First-principles data

a parallel-plate capacitor of wurtzite-type AlN(0001) with both Pt(001) plates grounded (8 cation planes thick, fcc Pt strained to fit the film, abrupt single-domain model, planes counted from the interface that the polarization points away from) was studied in r2SCAN+rVV10 (remark: not checked against measurements), where its average Bader charge of the cations in cation plane 1 equals 2.40 e, its average Bader charge of the cations in cation plane 2 equals 2.40 e, its average Bader charge of the cations in cation plane 3 equals 2.40 e, its average Bader charge of the cations in cation plane 4 equals 2.40 e, its average Bader charge of the cations in cation plane 5 equals 2.40 e and its average Bader charge of the cations in cation plane 6 equals 2.40 e. Within r2SCAN+rVV10, a short-circuited Mo(110)/Hf$_{0.5}$Zr$_{0.5}$O$_2$(001)/Mo(110) capacitor with a polar Pca2_1 film (8 cation planes thick, ordered alloy, bcc Mo strained to fit the film, abrupt single-domain model, polarization counted from cubic fluorite, with 1/2 O removed and 1/2 F added for each outermost cation at its top interface, polarized away from the top interface, planes counted from the interface that the polarization points away from) (remark: not checked against measurements) is found to have an average Bader charge of the cations in cation plane 1 of 2.44 e, an average Bader charge of the cations in cation plane 2 of 2.67 e, an average Bader charge of the cations in cation plane 3 of 2.67 e, an average Bader charge of the cations in cation plane 4 of 2.67 e, an average Bader charge of the cations in cation plane 5 of 2.67 e and an average Bader charge of the cations in cation plane 6 of 2.67 e. a wurtzite-type Al$_{0.67}$Sc$_{0.33}$N(0001) capacitor with N-terminated HfN(111) electrodes at zero bias (8 cation planes thick, ordered alloy with zigzag chains of the rarer cation, rock-salt HfN strained to fit the film, abrupt single-domain model, planes counted from the interface that the polarization points away from) was studied in r2SCAN+rVV10 (remark: not checked against measurements; an electrode reconstructed), where its average Bader charge of the cations in cation plane 1 equals 2.23 e, its average Bader charge of the cations in cation plane 2 equals 2.23 e, its average Bader charge of the cations in cation plane 3 equals 2.23 e, its average Bader charge of the cations in cation plane 4 equals 2.23 e, its average Bader charge of the cations in cation plane 5 equals 2.23 e and its average Bader charge of the cations in cation plane 6 equals 2.23 e. a parallel-plate capacitor of wurtzite-type AlN(0001) with both Al(111) plates grounded (8 cation planes thick, fcc Al strained to fit the film, abrupt single-domain model, planes counted from the interface that the polarization points away from) was studied in r2SCAN+rVV10 (remark: not checked against measurements; an electrode reconstructed), where its average Bader charge of the cations in cation plane 1 equals 2.40 e, its average Bader charge of the cations in cation plane 2 equals 2.40 e, its average Bader charge of the cations in cation plane 3 equals 2.40 e, its average Bader charge of the cations in cation plane 4 equals 2.40 e, its average Bader charge of the cations in cation plane 5 equals 2.40 e and its average Bader charge of the cations in cation plane 6 equals 2.40 e. an MFM capacitor at V = 0 (film: Pca21 Hf$_{0.5}$Zr$_{0.5}$O$_2$ (001), both electrodes: TiN (111) with Ti termination) (8 cation planes thick, ordered alloy, rock-salt TiN strained to fit the film, abrupt single-domain model, polarization counted from cubic fluorite, polarized from bottom to top, with one O vacancy between cation planes 1 and 2 from the bottom, on a site that is threefold in the bulk, one per 79 Å², neutral cell, planes counted from the interface that the polarization points away from) was studied in r2SCAN+rVV10 (remark: not checked against measurements; the film became distorted at an interface), where its average Bader charge of the cations in cation plane 1 equals 2.02 e, its average Bader charge of the cations in cation plane 2 equals 2.62 e, its average Bader charge of the cations in cation plane 3 equals 2.67 e, its average Bader charge of the cations in cation plane 4 equals 2.67 e, its average Bader charge of the cations in cation plane 5 equals 2.67 e and its average Bader charge of the cations in cation plane 6 equals 2.64 e. Within r2SCAN+rVV10, a short-circuited TaN(110)/Hf$_{0.5}$Zr$_{0.5}$O$_2$(001)/TaN(110) capacitor with a ferroelectric Pca2_1 film (8 cation planes thick, ordered alloy, rock-salt TaN strained to fit the film, abrupt single-domain model, polarization counted from cubic fluorite, planes counted from the interface that the polarization points away from) (remark: not checked against measurements) is found to have an average Bader charge of the cations in cation plane 1 of 2.57 e, an average Bader charge of the cations in cation plane 2 of 2.67 e, an average Bader charge of the cations in cation plane 3 of 2.67 e, an average Bader charge of the cations in cation plane 4 of 2.67 e, an average Bader charge of the cations in cation plane 5 of 2.67 e and an average Bader charge of the cations in cation plane 6 of 2.67 e. Within r2SCAN+rVV10, a short-circuited Ru(0001)/HfO$_2$(111)/Ru(0001) capacitor with a polar Pca2_1 film (4 cation planes thick, hcp Ru strained to fit the film, abrupt single-domain model, polarization counted from cubic fluorite, planes counted from the interface that the polarization points away from) (remark: not checked against measurements) is found to have an average Bader charge of the cations in cation plane 1 of 2.57 e, an average Bader charge of the cations in cation plane 2 of 2.66 e, an average Bader charge of the cations in cation plane 3 of 2.66 e and an average Bader charge of the cations in cation plane 4 of 2.51 e. a wurtzite-type Zn$_{0.67}$Mg$_{0.33}$O(0001) capacitor with N-terminated NbN(111) electrodes at zero bias (8 cation planes thick, ordered alloy with zigzag chains of the rarer cation, rock-salt NbN strained to fit the film, abrupt single-domain model, planes counted from the interface that the polarization points away from) was studied in r2SCAN+rVV10 (remark: not checked against measurements; an electrode reconstructed), where its average Bader charge of the cations in cation plane 1 equals 1.40 e, its average Bader charge of the cations in cation plane 2 equals 1.40 e, its average Bader charge of the cations in cation plane 3 equals 1.41 e, its average Bader charge of the cations in cation plane 4 equals 1.41 e, its average Bader charge of the cations in cation plane 5 equals 1.41 e and its average Bader charge of the cations in cation plane 6 equals 1.41 e. Within r2SCAN+rVV10, a shorted capacitor of polar (Pca21) HfO2 (001) between Ti-ended TiN(111) electrodes (4 cation planes thick, rock-salt TiN strained to fit the film, abrupt single-domain model, polarization counted from cubic fluorite, planes counted from the interface that the polarization points away from) (remark: not checked against measurements) is found to have an average Bader charge of the cations in cation plane 1 of 2.19 e, an average Bader charge of the cations in cation plane 2 of 2.65 e, an average Bader charge of the cations in cation plane 3 of 2.64 e and an average Bader charge of the cations in cation plane 4 of 1.88 e. a short-circuited metal-insulator-metal stack of hexagonal wurtzite AlN(0001) with SrO-terminated SrVO$_3$(001) on both sides (8 cation planes thick, cubic perovskite SrVO3 strained to fit the film, single domain, planes counted from the interface that the polarization points away from) was studied in r2SCAN+rVV10 (remark: not checked against measurements; an electrode reconstructed; an interface reacted), where its average Bader charge of the cations in cation plane 1 equals 2.39 e, its average Bader charge of the cations in cation plane 2 equals 2.40 e, its average Bader charge of the cations in cation plane 3 equals 2.40 e, its average Bader charge of the cations in cation plane 4 equals 2.40 e, its average Bader charge of the cations in cation plane 5 equals 2.40 e and its average Bader charge of the cations in cation plane 6 equals 2.40 e. Within r2SCAN+rVV10, a short-circuited Hf(0001)/HfO$_2$(001)/Hf(0001) capacitor with a polar Pca2_1 film (8 cation planes thick, hcp Hf strained to fit the film, abrupt single-domain model, polarization counted from cubic fluorite, planes counted from the interface that the polarization points away from) (remark: not checked against measurements; the electrode is strained by up to 5.6%) is found to have an average Bader charge of the cations in cation plane 1 of 2.27 e, an average Bader charge of the cations in cation plane 2 of 2.65 e, an average Bader charge of the cations in cation plane 3 of 2.65 e, an average Bader charge of the cations in cation plane 4 of 2.65 e, an average Bader charge of the cations in cation plane 5 of 2.65 e and an average Bader charge of the cations in cation plane 6 of 2.65 e. a short-circuited Ni(110)/Hf$_{0.5}$Zr$_{0.5}$O$_2$(001)/Ni(110) capacitor with a polar Pca2_1 film (8 cation planes thick, ordered alloy, fcc Ni strained to fit the film, abrupt single-domain model, polarization counted from cubic fluorite, planes counted from the interface that the polarization points away from) was studied in r2SCAN+rVV10 (remark: not checked against measurements), where its average Bader charge of the cations in cation plane 1 equals 2.57 e, its average Bader charge of the cations in cation plane 2 equals 2.67 e, its average Bader charge of the cations in cation plane 3 equals 2.67 e, its average Bader charge of the cations in cation plane 4 equals 2.67 e, its average Bader charge of the cations in cation plane 5 equals 2.67 e and its average Bader charge of the cations in cation plane 6 equals 2.67 e. a short-circuited metal-ferroelectric-metal capacitor of P4mm PbTiO$_3$(001) with IrO$_2$-terminated SrIrO$_3$(001) as the metal (17 cation planes thick, ending in PbO, cubic perovskite SrIrO3 strained to fit the film, abrupt single-domain model, planes counted from the interface that the polarization points away from) was studied in r2SCAN+rVV10 (remark: not checked against measurements), where its average Bader charge of the cations in cation plane 1 equals 1.44 e, its average Bader charge of the cations in cation plane 2 equals 2.30 e, its average Bader charge of the cations in cation plane 3 equals 1.43 e, its average Bader charge of the cations in cation plane 4 equals 2.30 e, its average Bader charge of the cations in cation plane 5 equals 1.43 e and its average Bader charge of the cations in cation plane 6 equals 2.30 e. Within r2SCAN+rVV10, a parallel-plate capacitor of wurtzite-type Al$_{0.67}$Sc$_{0.33}$N(0001) with both Ir(110) plates grounded (8 cation planes thick, ordered alloy with zigzag chains of the rarer cation, fcc Ir strained to fit the film, abrupt single-domain model, planes counted from the interface that the polarization points away from) (remark: not checked against measurements) is found to have an average Bader charge of the cations in cation plane 1 of 2.21 e, an average Bader charge of the cations in cation plane 2 of 2.23 e, an average Bader charge of the cations in cation plane 3 of 2.22 e, an average Bader charge of the cations in cation plane 4 of 2.22 e, an average Bader charge of the cations in cation plane 5 of 2.22 e and an average Bader charge of the cations in cation plane 6 of 2.22 e. Within r2SCAN+rVV10, the short-circuited Ti/wz-AlN/Ti heterostructure with all layers (0001)-oriented (8 cation planes thick, hcp Ti strained to fit the film, single domain, planes counted from the interface that the polarization points away from) (remark: not checked against measurements; the electrode is strained by up to 5.9%; an interface reacted) is found to have an average Bader charge of the cations in cation plane 1 of 0.26 e, an average Bader charge of the cations in cation plane 2 of 2.40 e, an average Bader charge of the cations in cation plane 3 of 2.40 e, an average Bader charge of the cations in cation plane 4 of 2.40 e, an average Bader charge of the cations in cation plane 5 of 2.40 e and an average Bader charge of the cations in cation plane 6 of 2.40 e. Within r2SCAN+rVV10, a shorted capacitor of polar (Pca21) HfO2 (001) between V-ended VN(111) electrodes (8 cation planes thick, rock-salt VN strained to fit the film, abrupt single-domain model, polarization counted from cubic fluorite, planes counted from the interface that the polarization points away from) (remark: not checked against measurements) is found to have an average Bader charge of the cations in cation plane 1 of 2.35 e, an average Bader charge of the cations in cation plane 2 of 2.66 e, an average Bader charge of the cations in cation plane 3 of 2.66 e, an average Bader charge of the cations in cation plane 4 of 2.66 e, an average Bader charge of the cations in cation plane 5 of 2.66 e and an average Bader charge of the cations in cation plane 6 of 2.66 e. a short-circuited Pt(001)/PbTiO$_3$(001)/Pt(001) capacitor with a tetragonal P4mm film (17 cation planes thick, ending in TiO2, fcc Pt strained to fit the film, abrupt single-domain model, with Nb in place of all the outermost cations at its top interface, polarized toward the top interface, planes counted from the interface that the polarization points away from) was studied in r2SCAN+rVV10 (remark: not checked against measurements), where its average Bader charge of the cations in cation plane 1 equals 2.23 e, its average Bader charge of the cations in cation plane 2 equals 1.43 e, its average Bader charge of the cations in cation plane 3 equals 2.29 e, its average Bader charge of the cations in cation plane 4 equals 1.43 e, its average Bader charge of the cations in cation plane 5 equals 2.29 e and its average Bader charge of the cations in cation plane 6 equals 1.43 e. Within r2SCAN+rVV10, a shorted capacitor of polar (Pca21) Hf0.5Zr0.5O2 (001) between Si-ended CoSi2(001) electrodes (8 cation planes thick, ordered alloy, fluorite-type CoSi2 strained to fit the film, abrupt single-domain model, polarization counted from cubic fluorite, planes counted from the interface that the polarization points away from) (remark: not checked against measurements; the electrode is strained by up to 5.1%) is found to have an average Bader charge of the cations in cation plane 1 of 2.58 e, an average Bader charge of the cations in cation plane 2 of 2.67 e, an average Bader charge of the cations in cation plane 3 of 2.67 e, an average Bader charge of the cations in cation plane 4 of 2.67 e, an average Bader charge of the cations in cation plane 5 of 2.67 e and an average Bader charge of the cations in cation plane 6 of 2.67 e. an MFM capacitor at V = 0 (film: Pca21 ZrO$_2$ (111), both electrodes: MoN (0001) with N termination) (6 cation planes thick, NiAs-type MoN strained to fit the film, abrupt single-domain model, polarization counted from cubic fluorite, planes counted from the interface that the polarization points away from) was studied in r2SCAN+rVV10 (remark: not checked against measurements; an electrode reconstructed; the film became distorted at an interface), where its average Bader charge of the cations in cation plane 1 equals 2.67 e, its average Bader charge of the cations in cation plane 2 equals 2.69 e, its average Bader charge of the cations in cation plane 3 equals 2.69 e, its average Bader charge of the cations in cation plane 4 equals 2.68 e, its average Bader charge of the cations in cation plane 5 equals 2.68 e and its average Bader charge of the cations in cation plane 6 equals 2.65 e. a shorted ferroelectric capacitor with P4mm KNbO$_3$(001) meeting the terminal Co plane of CoAl(001) at both interfaces (17 cation planes thick, ending in NbO2, CsCl-type CoAl strained to fit the film, abrupt single-domain model, planes counted from the interface that the polarization points away from) was studied in r2SCAN+rVV10 (remark: not checked against measurements), where its average Bader charge of the cations in cation plane 1 equals 2.53 e, its average Bader charge of the cations in cation plane 2 equals 0.83 e, its average Bader charge of the cations in cation plane 3 equals 2.86 e, its average Bader charge of the cations in cation plane 4 equals 0.83 e, its average Bader charge of the cations in cation plane 5 equals 2.87 e and its average Bader charge of the cations in cation plane 6 equals 0.83 e. a short-circuited Al(001)/KNbO$_3$(001)/Al(001) capacitor with a tetragonal P4mm film (17 cation planes thick, ending in NbO2, fcc Al strained to fit the film, abrupt single-domain model, planes counted from the interface that the polarization points away from) was studied in r2SCAN+rVV10 (remark: not checked against measurements), where its average Bader charge of the cations in cation plane 1 equals 2.43 e, its average Bader charge of the cations in cation plane 2 equals 0.83 e, its average Bader charge of the cations in cation plane 3 equals 2.79 e, its average Bader charge of the cations in cation plane 4 equals 0.83 e, its average Bader charge of the cations in cation plane 5 equals 2.83 e and its average Bader charge of the cations in cation plane 6 equals 0.83 e. Within r2SCAN+rVV10, a wurtzite-type Al$_{0.75}$Sc$_{0.25}$N(0001) capacitor with Si-terminated CoSi$_2$(111) electrodes at zero bias (8 cation planes thick, ordered alloy with zigzag chains of the rarer cation, fluorite-type CoSi2 strained to fit the film, abrupt single-domain model, planes counted from the interface that the polarization points away from) (remark: not checked against measurements; an electrode reconstructed) is found to have an average Bader charge of the cations in cation plane 1 of 2.26 e, an average Bader charge of the cations in cation plane 2 of 2.26 e, an average Bader charge of the cations in cation plane 3 of 2.27 e, an average Bader charge of the cations in cation plane 4 of 2.27 e, an average Bader charge of the cations in cation plane 5 of 2.26 e and an average Bader charge of the cations in cation plane 6 of 2.26 e. Within r2SCAN+rVV10, a wurtzite-type AlN(0001) capacitor with Si-terminated CoSi$_2$(111) electrodes at zero bias (8 cation planes thick, fluorite-type CoSi2 strained to fit the film, abrupt single-domain model, planes counted from the interface that the polarization points away from) (remark: not checked against measurements; an electrode reconstructed) is found to have an average Bader charge of the cations in cation plane 1 of 2.40 e, an average Bader charge of the cations in cation plane 2 of 2.40 e, an average Bader charge of the cations in cation plane 3 of 2.40 e, an average Bader charge of the cations in cation plane 4 of 2.40 e, an average Bader charge of the cations in cation plane 5 of 2.40 e and an average Bader charge of the cations in cation plane 6 of 2.40 e. a short-circuited Fe(001)/BaTiO$_3$(001)/Fe(001) capacitor with a tetragonal P4mm film (17 cation planes thick, ending in TiO2, bcc Fe strained to fit the film, abrupt single-domain model, planes counted from the interface that the polarization points away from) was studied in r2SCAN+rVV10 (remark: not checked against measurements), where its average Bader charge of the cations in cation plane 1 equals 2.10 e, its average Bader charge of the cations in cation plane 2 equals 1.57 e, its average Bader charge of the cations in cation plane 3 equals 2.29 e, its average Bader charge of the cations in cation plane 4 equals 1.56 e, its average Bader charge of the cations in cation plane 5 equals 2.29 e and its average Bader charge of the cations in cation plane 6 equals 1.56 e.